Calculated properties

crystal  symmetry  system  theory  remark  result
amorphous multicomponent oxide with In, Ga and Zn cations in a mole ratio of 2:1:3  -  O atom (neighbours Zn at 1.90 Å (which has 4 O), Zn at 1.92 Å (4 O), Zn at 1.99 Å (4 O), In at 2.19 Å (5 O)), no defects, quench #7, broadening = 1 eV, energy calibrated to expt. ZnO peak  r²SCAN with half a core hole  such values missed their lab check; a learned potential made the glass  onset of the O K-edge absorption (where the cross-section reaches 0.25 Mb) 532.44 eV; centroid of the O K-edge absorption (over 528 to 548 eV) 539.02 eV; peak energy of the O K-edge absorption (the only peak) 535.2 eV
clean (10-10) facet of GaN  -  ordered monolayer of the phosphonic acid C6H7O3P (R-PO(OH)2 → RPO3H* + H*, R = phenyl, H* on a surface anion), molecules packed at 3.04 per nm², 1 to a cell  optB88-vdW on rev-vdW-DF2 geometries  this kind of calculation missed its lab check; such changes were mostly too negative; protons moved, so the layer isn't quite the equation's product  change in work function on coating (the step in the vacuum level, with no band bending) 0.30 eV
hexagonal AlN (P63mc) with Te substituting for 6.25% of the N atoms (3.0×10²¹ cm⁻³)  -  regularly spaced neutral dopants, constrained to the pristine r2SCAN cell, no SO coupling  TASK on r²SCAN geometries  not checked against measurements; the structure may be peculiar to so small a cell  calculated mean energy of the third-lowest minority-spin impurity band in the gap (above the valence band edge) 4.77 eV; calculated bottom of the third-lowest minority-spin impurity band in the gap (above the valence band edge) 4.21 eV; calculated top of the third-lowest minority-spin impurity band in the gap (above the valence band edge) 5.05 eV; filling of the third-lowest minority-spin impurity band in the gap 0.0 %; share on Te of the third-lowest minority-spin impurity band in the gap 1 %; share on Te's neighbors of the third-lowest minority-spin impurity band in the gap 42 %
bare Rh(111) substrate  -  ordered monolayer of the alkyne C14H26 (R-C≡CH → RCC* + ½ H2, R = dodecyl), molecules packed at 5.36 per nm², 1 to a cell  optB88-vdW on rev-vdW-DF2 geometries  not checked against measurements  reaction energy per molecule (from the uncoated surface and the gas, negative if favourable) -3.09 eV
HCl-assisted H2O2 oxidation of the Si-Si bond of the Si model cluster SiH2F-SiH3 in aqueous solution  -  3 additional explicit water molecules, 1 M preassociated etchant, single-step oxidation  DLPNO-CCSD(T)/CBS//B3LYP-D4 plus ωB97M-V/SMD solvation  this method missed its lab check; the change with temperature is unreliable  log10 of the Eyring rate per bond in s⁻¹ (80 °C, 1 mol/L of preassociated etchant) -2.6
Si–Ge oxidation by ClO⁻(aq) in SiGe modeled as the SiH3-GeH3 cluster  -  oxidation in a single elementary step, 1 molar etchant, 3 more waters included explicitly  ωB97M-V/C-PCM//B3LYP-D4  this method missed its lab check  Gibbs energy of the reactant complex relative to the separated reactants (25 °C) 36.3 kJ/mol; Gibbs energy of the transition state relative to the separated reactants (Si-O forms, Ge-O forms, Si-Ge breaks and O-Cl breaks, 25 °C) 58.8 kJ/mol; Gibbs energy of the product complex relative to the separated reactants (25 °C) -379.4 kJ/mol
α-cristobalite SiO2(101) surface with 4.9 single silanol groups per nm²  -  band of the C-H stretch of CH bonded to two C and Ru (5 modes per cell) at the reacting site before the step O-Ru(C5H5)* + H2O + H2O → O-Ru(OH)* + CpH + H2O (earlier: RuCp2 binds at O-H and loses Cp as CpH), 1.6 nm² supercell  PBEsol  not checked against measurements; rough, from few k-points  infrared intensity (per cell, summed over both in-plane directions) 13 km/mol
GeSe2 glass  -  reaction Ge-Se + HF → Ge-F + H-Se of one molecule with one Ge-Se bond, lowest value found among bonds of this type  r²SCAN on r²SCAN+rVV10 geometries  the same calculation in r2SCAN+rVV10 missed its lab check on reaction energies; a learned potential made the glass  reaction energy (from the free gas and the empty glass, negative if favourable) -0.19 eV
reaction 5 TiCpCl3(g) + 27 SiHCl3(g) → Ti5Si3(s) + 24 SiCl4(g) + 5 CpH(g) + 11 H2(g)  -  -  RPBE//rev-vdW-DF2  this method missed its lab check, putting depositions too far uphill  electronic reaction energy 7.79 eV; reaction free energy with each gas at 1 bar (200 °C) 5.11 eV; reaction free energy with each gas at 1 bar (300 °C) 4.64 eV; reaction free energy with each gas at 1 bar (400 °C) 4.17 eV
amorphous Ga-Zn oxide (Ga:Zn = 1:5)  -  Zn atom (bonded to 4 O; 3.54 Å from the defect) at interstitial H (charge -1; as H on metal; nearest metals Zn at 1.6 Å, Zn at 1.8 Å, Zn at 3.1 Å, Zn at 3.2 Å and Ga at 3.3 Å)  HSE06 on r²SCAN geometries  such values missed their lab check; a learned potential made the glass; usually not the lowest form at this charge; the sign means little, as η is near 1  quadrupole coupling C_Q of ⁶⁷Zn 18.2 MHz
Ge(100)-(2×1) with singly H-capped dimer atoms and 18.8 O/nm² adsorbed  -  removal of one surface atom as Ge(g), surface unit cell of 1.28 nm²  RPBE//r²SCAN+rVV10  not checked against measurements; a rebuilt layer, which a real surface needn't reach; an upper bound  removal energy (at the easiest site found, with any ligands taken from the surface) 4.89 eV
acid hydrolysis reaction of SiF3-OGa(OH)2(H2O) with H3O⁺ (aqueous Si–O cleavage, Ga silicate cluster model)  -  associative attack at 1 molar etchant, with 3 more water molecules included explicitly  r²SCAN-D4/SMD//B3LYP-D4  this method missed its lab check; in ωB97M-V/SMD it lies below a neighboring minimum, so is no barrier from that side; includes the metal's uptake of water; the metal may hold too few waters; forms with a further bridge, which can be much lower, were left out  Gibbs energy of the second transition state relative to the separated reactants (H transfer, 25 °C) -6.2 kJ/mol
V_Si close to the interface between nitrided SiO2 and the polar faces of 4H-SiC  -  3.8 Å into the 4H-SiC from interface 2, the C face, (000-1), of 4H-SiC against nitrided SiO2, at a site bonded to 4 C  HSE06  one site in one model; the defect moves or rebonds away from this site; its rebonding leaves an atom further out short of a bond; this method missed its lab check  transition level above valence band of amorphous SiO2 (+1/-1) 4.40 eV; transition level below conduction band of amorphous SiO2 (+1/-1) 3.07 eV
Sn at the Mo(110)/β-Si3N4(0001) coincidence interface  -  areal solute density 1/1.05 nm⁻², commensurate 15:2 surface cells, θ = 19.5°, ε(Si3N4) = 3.6%, 1.5%  r2SCAN  not checked against measurements; an idealized interface, with no sites tried inside the Si3N4; the fracture surfaces are metastable; the parted face has a broken bond, near which the guest sits; includes a transfer of charge that parted faces wouldn't have  free-surface segregation energy from a substitutional site in bulk Mo (negative if bound) (solute on the Si3N4 fracture surface) -2.53 eV
monoclinic HfO2  P21/c  W on Hf's site next to interstitial H, net spin 1 μB at charge +2 and 2 μB at charge +1, in a metastable form at charge +1  DD-r²SCAN  the pair isn't bound at some charges; from an extrapolated curve; such barriers missed their lab check, and real ones can be far lower  classical capture barrier from the configuration-coordinate curves (electron capture at charge +2) 0.96 eV
slab model of the tetragonal Hf0.5Zr0.5O2 (112) surface (P42/nmc, free-standing, 8 cation layers)  -  indexed using lattice parameters 3.6, 3.6 and 5.2 Å, Hf planes alternating with Zr planes, 1 O-to-NH exchange(s) per 37 Å² on each of the two surfaces  r²SCAN+rVV10  not checked against measurements; it may have no barrier to the lower form; only metastable  energy above the lowest structure found for this film 19 meV per cation
Ga-Zn-O in the amorphous phase (Ga:Zn at. ratio 5:1)  -  O atom (bonded to 2 Ga and 1 Zn; 3.00 Å from the defect) at an O vacancy holding one H (charge -1; as H on metal; the missing O was bonded to 3 Ga; nearest metals Ga at 1.8 Å, Ga at 1.8 Å, Ga at 1.9 Å, Zn at 3.6 Å and Ga at 3.6 Å)  r2SCAN  such values missed their lab check; a learned potential made the glass; metals trap two of the electrons  quadrupole coupling C_Q of ¹⁷O 5.75 MHz; field-gradient asymmetry η 0.53
polar orthorhombic (Pca21) HfO2 with Sc on 12.5% of the cation sites and compensating vacancies on 3.12% of the O sites  -  uniform switching with polar-spacer interchange, (001) film, ε_biax = -2%, one quasirandom Hf28Sc4O62 cell  LDA  not checked against measurements  switching barrier 60.4 meV per formula unit; energy of the reversed state relative to the start, with the dopants left in place 39.4 meV per formula unit; spontaneous polarization (half the charge switched along c) 50.6 μC/cm²
bare β-Si3N4(0001)  -  C atom (in C6H17N2Si; bonded to 3 H and Si) of reacted SiMe2(NMe2)2 (split into C6H17N2Si (on N and Si) and H (on N)), coverage 0.67 per nm²  r²SCAN ΔSCF on r²SCAN+rVV10 geometries  its lab check passed, but had no case like this; the surface is metastable, as it has a lower form; other products may be lower  core-level C 1s binding energy (from the vacuum level of the adsorbate-free surface, calibrated to one measured line) 289.95 eV
a 5-atom Mg cluster on bare MgO(100)  -  lowest form found, unreacted with the surface  PBEsol  the same calculation in r2SCAN+rVV10 missed its lab check; a larger cell may hold a lower, longer shape  binding energy per atom against isolated adatoms (positive if bound) 0.30 eV; energy to detach one atom as an isolated adatom 0.37 eV; energy per atom relative to the bulk metal 0.95 eV; binding energy per atom against free atoms (positive if bound) 0.77 eV; energy to split into adsorbed clusters of 3 and 2 atoms 0.92 eV
interstitial Ni in OSG (SiCOH) (a quarter of bridging linkages CH2)  -  q = +1 e, Fermi level in mid-gap, arithmetic mean over the global-minimum sites of the cells  r2SCAN  not checked against measurements; the glass is a bond-switching model  solution energy (against bulk Ni) 2.94 eV; solution energy (against a free Ni atom) -1.65 eV
regular Al atom (as a self-trapping site) near the interface of amorphous Al2O3 on amorphous InGa3Zn2O8  -  1.8 Å deep in the a-Al2O3 layer measured from interface 1, bonded to 4 O  HSE06  one site in one model  net spin moment (charge state 0) 0.00 μB
cubic Y2O3  -  N–vacancy complex (N_O–V_Y), charge 0, spin 1, on the Y site with 6 O at a mean 2.28 Å, about C1 symmetry, nucleus: O with 4 Y at 2.29 to 2.31 Å, 3.71 Å from the atom with the most spin  HSE06  -  principal ¹⁷O hyperfine value (smallest in size) -0.11 MHz; principal ¹⁷O hyperfine value (middle in size) -0.12 MHz; principal ¹⁷O hyperfine value (largest in size) -1.73 MHz; core-polarization part of the isotropic ¹⁷O hyperfine coupling 0.26 MHz
parallel bilayer of H-WTe2 on HfS2 in AbC BcB stacking  -  site order bottom to top, uppercase = anion, coherently strained layers  HSE06 on r²SCAN+rVV10 geometries  not checked against measurements; rough, as the gap is nearly or fully closed  calculated band gap 0.08 eV
wurtzite AlN  #186  Ca–vacancy complex (Ca_Al–V_N), M_tot = 0 μ_B at q = +2, M_tot = 1 μ_B at q = +1  HSE06  -  mass-weighted displacement ΔQ between the charge states (+2/+1) 2.68 amu^½ Å; largest displacement of an atom between the charge states (+2/+1) 0.31 Å
step in which adsorbed AlCl3 and adsorbed NiCl2 react to give adsorbed AlCl4 and adsorbed NiCl on Al-terminated Ni2Al3(10-11)  -  -  optB88-vdW//rev-vdW-DF2  this method puts whole depositions too far uphill  reaction energy (each species adsorbed separately) 0.56 eV
Al(CH3CH(CH2)CH3)3 + RuCl4 → Al(CH3CH(CH2)CH3)3Cl + RuCl3 (all species adsorbed, RuAl(110), Al/Ru termination)  -  -  optB88-vdW//rev-vdW-DF2  the same calculation in rev-vdW-DF2 missed its lab check; only an estimate, as no saddle converged; further bonds break past the saddle  activation barrier from the separately adsorbed reactants 1.56 eV
otherwise H-covered Si(110)  -  band of the bend of SiH bonded to two Cl and Ge (the higher in wavenumber of 2 such; one mode per cell) at the reacting site after the step SiHCl3(g) → SiHCl2* + Cl* (at two bonded surface atoms (bare Ge and bare Ge)), 1.3 nm² cell  r²SCAN+rVV10  the product may have lower forms  harmonic wavenumber 803 cm-1; harmonic wavenumber with D in place of H 591 cm-1
the sublimation 1/2 Hf2(C8H14NO2)2(OiPr)6(s) → HfC17H35NO5(g) (C8H14NO2 has SMILES COCCN=C(C)C=C(C)[O-])  -  molecular crystal, space group P-1, 1 formula unit per primitive cell, hypothetical packing copied from the Zr analogue  rev-vdW-DF2  this method missed its lab check on differences between like compounds  change in zero-point energy on sublimation -7.2 kJ/mol
gaseous SiHEt2  -  name: diethylhydridosilicon  binary-encounter-Bethe (BEB) theory on Hartree-Fock orbitals with an ωB97M-V threshold  this method missed its lab check  peak total electron-impact ionization cross section 15.0 Å²
MoOF4(ads) → MoOF3(ads) + F(ads) on Mo(110) at a CH3 precoverage of 7.1 nm⁻²  -  1.12 nm² surface supercell  rev-vdW-DF2  this method missed its lab check on clean surfaces' barriers; the barrier may be too high, as the path starts above the reactants' lowest state; the layer rearranges into a higher form than its reference, and a lower one may exist  energy of the transition state less that on the clean surface, both relative to the gas 2.05 eV
zinc blende Si0.5Ge0.5  -  Mn atom occupying a Si lattice site (Mn_Si), an ordered alloy, charge -1, spin 2, about Cs symmetry, nucleus: Si with 4 Ge at 2.37 to 2.41 Å, 3.95 Å from the atom with the most spin, mean of 3 alike  DD-PBE0 on HSE06 geometries  may be spin-contaminated  net spin on the atom (in its Voronoi cell) 0.014 electrons